crystal; space group; functional; remark; result; expt.
C8H5F6NO4S2; Fdd2; r²SCAN+rVV10; -; ΔEf -0.8 eV atom⁻¹; -
CaLaFeSbO6; P1; r²SCAN+U; -; "Neel temperature 23 K; magnetic transition temperature (MFA) 31 K; Curie–Weiss temperature -39 K; spin-wave bandwidth 4.8 meV; fastest spin-wave speed 2.9 km s⁻¹; lowest magnon velocity 1.6 km s⁻¹"; -
KPb(CO₃)₂; C2/c; r2SCAN; -; "mean net atomic charge of K from Bader analysis 0.89 e; mean net atomic charge of Pb from Bader analysis 1.76 e; mean net atomic charge of C from Bader analysis 2.36 e; mean net atomic charge of O from Bader analysis -1.23 e"; -
Cs₃BeCl₅; I4/mcm; r²SCAN+rVV10; -; volume 32 Å^3/atom; -
MnB₂O₄; C2/c; r²SCAN+U; -; net spin moment 0.0 μB per atom; -
Ba₂AlIr₃O₁₂; R3̄m; r2SCAN; -; density 7.24 g/cm^3; -
W₃NiP₄; Pm; r2SCAN; -; volume 14 Å^3/atom; -
CaGa₂As₂; R3̄m; r2SCAN; -; "band gap pressure coefficient 14.1 meV/GPa; calculated volume deformation potential of the band gap aV -0.88 eV; calculated logarithmic volume derivative of the minimum direct bandgap -4.46 eV; inverse volume compressibility 61.9 GPa"; -
BaIrAuBi2; P21/m; HSE06; -; calculated bandgap 0.0 eV; -
Ca4RhAg2; R-3m; r2SCAN; -; "L* value 85; colour parameter a* -3; CIELAB b* 1; CIE 1976 a,b chroma 3"; -
Sc₂MgInC; P4/mmm; r2SCAN; metallic, and in good metals electrons carry most of the heat; "ratio of bulk modulus to shear modulus 1.37; longitudinal sound velocity 6.44 km s⁻¹; shear sound velocity 3.92 km s⁻¹; average speed of sound 4.33 km s⁻¹; Debye temperature θD 489 K; minimum lattice thermal conductivity 1.1 W/(m·K)"; -
Hf₃Pd₁₂Ag; P4/mmm; r2SCAN; -; "C_abs/V of a small sphere in water (400–700 nm) 8.7 μm²/μm³; C_abs/V of a small sphere in water (700–1350 nm) 4.0 μm²/μm³"; -
Sr₂Zn₆Sn₃; P6̄2m; r2SCAN; metallic, and in good metals electrons carry most of the heat; "ratio of bulk modulus to shear modulus 1.83; longitudinal sound velocity 3.81 km s⁻¹; shear sound velocity 2.14 km s⁻¹; average speed of sound 2.39 km s⁻¹; Debye temperature θD 250 K; minimum lattice thermal conductivity 0.56 W/(m·K)"; -
LaIrInGa₄; P4/mmm; r2SCAN; -; "mean net atomic charge of La from Bader analysis 1.27 e; mean net atomic charge of Ir from Bader analysis -1.38 e; mean net atomic charge of In from Bader analysis -0.31 e; mean net atomic charge of Ga from Bader analysis 0.11 e"; -
KBSe₃; Cc; HSE06; -; calculated bandgap 2.3 eV; -
SrMoN₃; P1; r²SCAN shifted to the HSE06 gap; -; "n(589 nm) at 47° from c 3.01; n(589 nm) at 29° from the b axis 2.83; index of refraction at 13° to the a-axis for a wavelength of 589 nm 3.49"; -
sodium gallate; R3̄m; r2SCAN; -; "distance to the convex hull 16 meV atom⁻¹; atomisation energy per atom 4.44 eV atom⁻¹; density 5.08 g/cm^3"; NaGaO2 (β-NaFeO2 type, Pna21): density 3.91 g/cm³
Pd₂GeAs; Pmc2₁; r2SCAN; -; "single-crystal elastic constant C11 152 GPa; single-crystal elastic constant C12 102 GPa; single-crystal elastic constant C13 105 GPa; single-crystal elastic constant C22 163 GPa; single-crystal elastic constant C23 109 GPa; single-crystal elastic constant C33 177 GPa"; -
Sr₂Ni; C2/m; r²SCAN+rVV10; -; "number of electrons in occupied 3d states per Ni atom 9.1; centroid of the occupied Ni 3d PDOS (EF = 0) -1.70 eV"; -
La₄CoCl₅; C2/m; HSE06; -; calculated bandgap 0.5 eV; -
Sr₂AgGe₃; Fmmm; r2SCAN; -; volume 25 Å^3/atom; -
Rb₃LaNp₂Te₆; C2/m; r²SCAN+rVV10 shifted to the HSE06 gap; -; "long-wavelength refractive index 2.43; optical dielectric constant 5.90; index of refraction at 589 nm 2.93; long-wavelength Δn 0.256; refractive-index anisotropy at 589 nm 0.828; direct optical absorption onset E_onset at 1 μm⁻¹ 2.04 eV"; -
NbPd₃Zn₂; P4/mmm; r2SCAN; -; "shortest Pd–Zn distance 2.63 angstrom; shortest Nb–Pd distance 2.84 angstrom"; -
Ba₄Au₃; C2/m; r2SCAN; -; volume 42 Å^3/atom; -
Cu₂Mo₃Se₄; P1̄; r2SCAN; -; "number of electrons in occupied 3d states per Cu atom 9.7; centroid of the occupied Cu 3d PDOS (EF = 0) -2.24 eV; number of electrons in occupied 4d states per Mo atom 5.2; centroid of the occupied Mo 4d PDOS (EF = 0) -2.33 eV; number of electrons in occupied 4p states per Se atom 4.5; centroid of the occupied Se 4p PDOS (EF = 0) -3.46 eV"; -
VWMnCo₉; R3m; r2SCAN; -; "free-carrier plasma frequency 2.88 eV; square root of the mean-square Fermi velocity 2.19 ×10⁵ m/s; λ × ρ0 15.4 ×10⁻¹⁶ Ω m²; smallest principal plasma frequency 2.33 eV; maximum plasma frequency 3.11 eV; figure of merit ρλ along the optimal transport axis 14.2 ×10⁻¹⁶ Ω m²"; -
NaTl2SbCl6; P21/c; r²SCAN+rVV10; -; "distance to the convex hull 18 meV atom⁻¹; atomisation energy per atom 3.01 eV atom⁻¹; density 4.53 g/cm^3; E_form (SOC) -1.314 eV atom⁻¹"; -
Au3ScO6; P-1; r2SCAN; -; energy separation between the two highest valence bands 0.40 eV; -
C₅H₈N₂O₅; P1̄; r²SCAN+rVV10 shifted to the HSE06 gap; -; "direct optical absorption onset E_onset at 1 μm⁻¹ 5.97 eV; calculated E_onset − Eg 0.03 eV; direct optical absorption onset E_onset at 10 μm⁻¹ 7.27 eV; absorption coefficient at 589 nm from direct transitions 0.00 per μm; ideal solar cell efficiency for a 0.5 μm thick absorber with direct absorption only 0.0 %"; -
NaAlAsH; P63mc; HSE06; -; calculated bandgap 2.8 eV; -
La₂AgS₄; P2₁/c; r2SCAN; -; "single-crystal elastic constant C44 22.3 GPa; single-crystal elastic constant C55 29.4 GPa; single-crystal elastic constant C66 29.2 GPa; single-crystal elastic constant C15 -6.2 GPa; single-crystal elastic constant C25 5.3 GPa; single-crystal elastic constant C35 2.9 GPa"; -
KLi3Ni4F12; Im-3; r²SCAN+U; -; "Neel temperature 83 K; magnetic transition temperature (MFA) 115 K; Curie–Weiss temperature -116 K; spin-wave bandwidth 30 meV; fastest spin-wave speed 9.9 km s⁻¹"; -